harmonic transition-state theory on optB88-vdW//rev-vdW-DF2 run on *(CH₃)₂NNH₂ → *CH₃N(CH₂)NH₂ + *H on C₂H₅*-precovered Ru(0001), 4.9 C₂H₅* nm⁻², 1.02 nm² cell (remark: the same calculation in rev-vdW-DF2 missed its lab check on clean surfaces' barriers; the layer has a lower arrangement that the search missed; the search may have missed a lower arrangement of the layer; may be too fast, as any rise to the separated fragments isn't counted) finished: log10 of the forward rate constant in s⁻¹ (200 °C) = 4.4, log10 of the forward rate constant in s⁻¹ (300 °C) = 5.7, log10 of the forward rate constant in s⁻¹ (400 °C) = 6.7